DFT results

## HfTi3N4Cl4 [Cmm2]
HSE03 results
calculated smallest direct gap: 1.611 eV

## Li2TaNbO6 [R3], +1% uniaxial strain along [0001]
DFT (PBE) results
volume: 11.0 Å³ per atom